Q: What does DFT-r2SCAN give for Ca at the Σ3 (110) twist grain boundary in bcc Mo (most stable site, one solute atom per 0.84 nm²)?
A: The shortest Ca-Mo distance from the solute is 2.73 Å, the Bader charge of the Ca solute is 1.06 e and the Voronoi volume of the Ca solute is 17.3 Å³.